Simulation summary

GeFCl⁻ + H dissociation channel of isolated GeHFCl⁻; ωB97M-V//ωB97X-D3(BJ) (remark: not checked against measurements); dissociation energy at 0 K 2.88 eV
*SiCl$_{2}$F → *SiClF + *Cl on the Co/Si-terminated CoSi(100) facet; harmonic transition-state theory on RPBE//rev-vdW-DF2; log10 of the forward rate coefficient in s⁻¹ at 200 °C 9.8; log10 of the forward rate coefficient in s⁻¹ at 300 °C 10.5; log10 of the forward rate coefficient in s⁻¹ at 400 °C 10.9; log10 of the reverse rate coefficient in s⁻¹ per surface site at 300 °C, for unit coverages of the reacting species 13.1
gas-phase dissociation SiF3(dmp) → SiF3 + dmp, dmp: 3-dimethylaminopropyl; B2GP-PLYP-D3(BJ)//ωB97X-D3(BJ) (remark: not checked against measurements); bond dissociation energy at 0 K 4.31 eV
gas-phase dissociative ionization e⁻ + GeH2(OMe) → GeH(OMe) + H⁺ + 2 e⁻; ωB97M-V//ωB97X-D3(BJ) (remark: not checked against measurements); 0 K thermochemical threshold energy 15.14 eV
gaseous InH3(SMe2)⁻, doublet, in loosely held pieces, anion of: (dimethyl sulfide)trihydridoindium; ωB97X-D3(BJ); In partial atomic charge (Hirshfeld) 0.14 e; Hirshfeld spin density on In 0.01
amorphous gallium zinc oxide with an atomic Ga:Zn ratio of 1:5, Zn atom (neighbours O at 1.92, 1.92 and 2.01 Å; nearest metal Zn at 2.53 Å; 2.18 Å from the defect) at an O vacancy (charge +1; the missing O was bonded to 5 Zn; nearest metals Zn at 2.2 Å, Zn at 2.2 Å, Zn at 2.3 Å, Zn at 2.4 Å and Zn at 2.7 Å); r2SCAN meta-GGA (remark: a learned potential made the glass; it may ionize in a larger cell; this form is never the stable one in HSE06); s-like net spin within the atom's PAW radius 0.032 electrons; p-projected spin density integrated over the atomic PAW sphere 0.037 electrons; atomic d spin population ρ$_{d}$ within the PAW radius 0.017 electrons
rhombohedral YOF (space group R-3m), P on O's site; HSE06 hybrid DFT (remark: the host's gap may be too narrow; not checked against measurements); charge-state transition level (3+/1+) referenced to the VBM 3.04 eV; charge-state transition level (3+/1+) under the CBM 3.59 eV; charge-state transition level (1+/1−) referenced to the VBM 3.42 eV; charge-state transition level (1+/1−) under the CBM 3.21 eV
Be + Al system (two neutral atoms in free space), lowest electronic state found, classical scattering by the repulsive part of the potential, by centre-of-mass energy; scalar-relativistic CCSD(T) (remark: not checked against measurements); cross section for momentum transfer at an energy of 100 eV 1.55 Å²; cross section for momentum transfer at an energy of 300 eV 0.734 Å²; cross section for momentum transfer at an energy of 1000 eV 0.267 Å²; cross section for momentum transfer at an energy of 3000 eV 0.0832 Å²
aqueous [Y(OH)4(H2O)2]⁻, distorted octahedral, singlet; B3LYP-D4/C-PCM with no outer waters; highest vibrational wavenumber in the harmonic approximation 3848 cm⁻¹
wurtzite aluminum nitride, Au dopant on an Al site (Au$_{\mathrm{Al}}$); HSE06 hybrid DFT; q$_{max}$ (stable charge states) 1 e; lowest stable charge state -2 e
CaF2 (space group Fm-3m), interstitial H, charge -1, atom: F with 4 Ca at 2.25 to 2.34 Å, 2.5 Å from the defect; PBEsol ΔSCF on r2SCAN geometries (remark: such values missed their lab check, which had only other elements); F 1s binding energy shift with respect to the pristine bulk -0.59 eV
YF$_{3}$(010), reaction Y* + 3 F* + HI(g) → Y vacancy + YF2I(g) + HF(g) at a top Y atom (originally bonded to 8 F), 1.66 nm² cell; rev-vdW-DF2//r2SCAN+rVV10 (remark: r2SCAN+rVV10 missed its lab check on which materials etch); overall reaction energy per removed atom 5.72 eV
S_Se in free-standing monolayer penta-PdSe$_{2}$; r2SCAN+rVV10 + spin-orbit coupling (remark: such values missed their lab check); charge-state transition level (0/1−) referenced to the VBM 2.21 eV; charge-state transition level (0/1−) under the CBM -0.61 eV; CTL (0/-1) w.r.t. vacuum -3.39 eV
adsorbed TiBr$_{4}$ on unpassivated Ge(100) with a p(2×2) buckled-dimer reconstruction, coverage 0.78 per nm², intact; r2SCAN+rVV10; Q$_{Bader}$(adsorbate), net -0.34 e; ΔE$_{vac}$ on adsorption 0.23 eV
cubic ordered In$_{0.75}$Al$_{0.25}$As (space group P$\bar{4}$3m), Ru dopant on an Al site (Ru$_{\mathrm{Al}}$), an ordered alloy; r2SCAN+rVV10 with HSE06 band edges (remark: spin-orbit coupling matters here, and is left out; less sure for a partly filled d or f shell); charge-state transition level (1+/0) referenced to the VBM 0.81 eV; charge-state transition level (1+/0) under the CBM 0.22 eV
reaction ZrCpCl2* → ZrCpCl* + Cl* on Si-terminated ZrSi2(021) (axes c < a < b); optB88-vdW//rev-vdW-DF2 (remark: the same calculation in rev-vdW-DF2 missed its lab check); intrinsic activation energy of the surface step, from the adsorbed reactant 0.81 eV
slab model of the tetragonal ZrO$_{2}$ (101) surface (P42/nmc, free-standing, 6 cation layers), indexed on a 3.6 × 3.6 × 5.2 Å cell, 1×2 cell, bare, doped with 2 Y for Zr and 1 O vacancy per 91 Å² cell, dopants in the second cation layer; PBEsol on r2SCAN+rVV10 geometries (remark: the same calculation in r2SCAN+rVV10 missed its lab check); segregation energy of Y dopants from mid-film sites (negative if energetically favourable) -0.564 eV per Y
splitting of adsorbed CO into C and O adatoms on Co/Si-terminated CoSi$_{2}$(110); rev-vdW-DF2 (remark: this method missed its lab check; a much lower path may exist); intrinsic activation energy of the surface step, from the adsorbed reactant 2.06 eV; transition-state energy relative to the gas-phase reactant 0.35 eV
amorphous indium zinc oxide with an atomic In:Zn ratio of 1:3, O atom (bonded to 4 Zn; 3.16 Å from the defect) at an O vacancy holding one H (charge -1; as H on metal; the missing O was bonded to 1 In and 3 Zn; nearest metals In at 1.4 Å, Zn at 1.8 Å, Zn at 2.1 Å, Zn at 2.7 Å and Zn at 3.3 Å); HSE06 on r2SCAN geometries (remark: such values missed their lab check; a learned potential made the glass; it may ionize in a larger cell; metals trap two of the electrons, and in HSE06 such forms are almost never as stable as charge +1); C_Q (e²qQ/h) of ¹⁷O 1.94 MHz
a-InGaZnO (In:Ga:Zn = 1:3:6), Zn atom (bonded to 4 O; 3.69 Å from the defect) at an O vacancy holding one H (charge -1; as H on metal; the missing O was bonded to 1 In, 2 Ga and 1 Zn; nearest metals Ga at 1.7 Å, Ga at 1.7 Å, Zn at 1.9 Å, In at 2.6 Å and Ga at 3.2 Å); r2SCAN meta-GGA (remark: not checked against measurements; a learned potential made the glass; metals trap two of the electrons, and in HSE06 such forms are almost never as stable as charge +1; without the cell's charged background, about 0.2 eV higher per unit of positive charge; with the core hole its sign may differ); initial-state Zn 1s binding energy relative to the average for zinc in the defect-free film -0.01 eV; initial-state Zn 1s core-level shift (CLS) from the same atom's binding energy in the pristine structure 0.01 eV
a-InGaZnO (In:Ga:Zn = 1:1:2), O atom (bonded to 3 In and 1 Zn; 2.93 Å from the defect) at interstitial H (charge -1; as H on metal; nearest metals Zn at 1.7 Å, Zn at 1.9 Å, In at 2.2 Å, Zn at 2.7 Å and Ga at 3.5 Å); r2SCAN meta-GGA (remark: not checked against measurements; a learned potential made the glass; usually not the lowest form at this charge; without the cell's charged background, about 0.2 eV higher per unit of positive charge; with the core hole its sign may differ); initial-state O 1s binding energy relative to the average for oxygen in the defect-free film -0.05 eV; initial-state O 1s core-level shift (CLS) from the same atom's binding energy in the pristine structure -0.29 eV
amorphous SiO$_{2}$ with a surface OH density of 4.1 nm⁻², band of the symmetric C-H stretch of CH3 bonded to N (2 modes per cell) at the reacting site after the step O-H* + O-Hf(C5H5)(NMe2)2* → (O)2Hf(C5H5)(NMe2)* + HNMe2 (earlier: HfCp(NMe2)3 binds at O-H and loses NMe2 as HNMe2), 1.5 nm² cell; rev-vdW-DF2 (remark: such values missed their lab check in r2SCAN+rVV10; one small patch, and a learned potential made the glass; the product may have lower forms); harmonic vibrational frequency (intensity-weighted average) 2873 cm⁻¹
wurtzite CoO(0001) with 5.7 bridging OH per nm² (a model of cobalt's native oxide), reaction O-H* + Hf(NMe2)4 → O-Hf(NMe2)3* + HNMe2 (Hf(NMe2)4 = tetrakis(dimethylamido)hafnium) at a full inhibitor layer of acetylacetone (enol) (bound by Hacac + OH* → C5H7O2* + H2O; 2.8 per nm²), 1.40 nm² cell, gas at 10 Pa; transition-state theory on HSE06-D3(BJ)//r2SCAN+rVV10 (remark: not checked against measurements; from a constrained structure, not a true saddle; the true top may be higher; with estimated vibrations); log₁₀ of the net reaction rate per surface site (s⁻¹) at 150 °C, side reactions ignored -18.8; log₁₀ of the net reaction rate per surface site (s⁻¹) at 250 °C, side reactions ignored -16.3; log₁₀ of the net reaction rate per surface site (s⁻¹) at 350 °C, side reactions ignored -14.5
180° domain wall on (010) in ferroelectric orthorhombic Pca2_1 HfO$_{2}$ with Si substituted for Hf at the wall, with the tetragonal pattern kept and the polar layers in register, at -1% biaxial strain across the polar axis, charge 0, defect at (0, 0, 0) of the non-polar parent's cell, one defect per 53 Å² of wall, wall moving with oxygen staying in its cation tetrahedron; r2SCAN on r2SCAN+rVV10 geometries (remark: not checked against measurements; the wall slides freely from some places); overall migration barrier of the domain wall past the defect in the easier direction 1.030 eV; ΔE$_{barrier}$ for the DW to pass the defect, overall, harder direction 1.045 eV
gas-phase dissociative electron attachment e⁻ + SiCl2(OSiMe3) → SiCl2 + OSiMe3⁻; r2SCAN-D4//ωB97X-D3(BJ) (remark: not checked against measurements); 0 K thermochemical threshold energy 1.21 eV
an adatom of Al on free-standing monolayer 1T-HfSe2; rev-vdW-DF2 (remark: depends on the cell's size; not checked against measurements); E^f[D^0] with fcc Al as the Al reservoir 0.91 eV
cubic ruthenium aluminide (space group Pm$\bar{3}$m), in shear on (001) along [100], other stresses relaxed; r2SCAN meta-GGA; length of the most stretched Ru–Al bond at 0% shear strain 2.582 Å; length of the most stretched Ru–Al bond at 1.4% shear strain 2.594 Å; length of the most stretched Ru–Al bond at 3.5% shear strain 2.613 Å; length of the most stretched Ru–Al bond at 7% shear strain 2.646 Å; length of the most stretched Ru–Al bond at 10.5% shear strain 2.681 Å; length of the most stretched Ru–Al bond at 14% shear strain 2.718 Å
the reaction Al(N(CH3)2)2Br* → Al(N(CH3)2)Br* + N(CH3)2* on Al-terminated Al3Ti(110); harmonic transition-state theory on rev-vdW-DF2 (remark: this method missed its lab check on barriers); log10 of the forward rate coefficient in s⁻¹ at 200 °C 4.5; log10 of the forward rate coefficient in s⁻¹ at 300 °C 6.0; log10 of the forward rate coefficient in s⁻¹ at 400 °C 7.1; log10 of the reverse rate coefficient in s⁻¹ per surface site at 300 °C, for unit coverages of the reacting species 5.3; log10 γ at 300 °C, γ = reaction probability per gas-surface collision 0.0
L12 Al$_{3}$Sc Σ5 (210)[001] symmetric tilt boundary with Ti replacing Sc, 0.89 solute atoms per nm²; LAK + Landauer transport (remark: the same calculation in r2SCAN missed its lab check on pure metals' clean boundaries; may not be converged); increase in resistance-area product over the clean boundary 0.010 fΩ m²; ASR (area-specific resistance) 1.57 fΩ m²; mean electron reflectivity 47.4 %; areal Landauer conductance 0.3020 ×10¹⁵ S/m²
hexagonal La$_{3}$TiSb$_{5}$ (space group P6$_{3}$/mcm), r2SCAN structure; r2SCAN + spin-orbit coupling (remark: without dispersion, so weakly bound layers or chains may lie too far apart); ρ₀λ product along a (constant mean free path approximation) 77.0 ×10⁻¹⁶ Ω m²; ρ₀λ product along c (constant mean free path approximation) 20.6 ×10⁻¹⁶ Ω m²; ρλ product (constant mean free path, from the direction-averaged conductivity) 40.3 ×10⁻¹⁶ Ω m²
He + Xe system (two neutral atoms in free space), lowest electronic state found, relative to the separate atoms; scalar-relativistic PBE0 (remark: the same calculation in r2SCAN missed its lab check on noble gases' repulsion below 80 eV); interaction potential at an internuclear distance of 0.1 Å 7221.2 eV; interaction potential at an internuclear distance of 0.125 Å 5004.1 eV; interaction potential at an internuclear distance of 0.15 Å 3668.7 eV; interaction potential at an internuclear distance of 0.2 Å 2196.2 eV; interaction potential at an internuclear distance of 0.25 Å 1411.1 eV; interaction potential at an internuclear distance of 0.3 Å 945.2 eV
t-Hf$_{0.25}$Zr$_{0.75}$O$_{2}$:Gd (P42/nmc) with 12.5% Gd on the cation sublattice and 3.12% charge-compensating V_O on the O sublattice, stress-free, one quasi-random Zr21Hf7Gd4O62 cell; DFT (PBEsol) (remark: the same calculation in r2SCAN+rVV10 missed its lab check; the tetragonal cell is distorted, and is tetragonal only on average); mean static relative permittivity at constant strain 35.6; lowest eigenvalue of the clamped static dielectric tensor 30.3; middle eigenvalue of the static dielectric tensor at fixed strain 36.6; maximum principal value of the clamped static dielectric tensor (constant strain) 39.8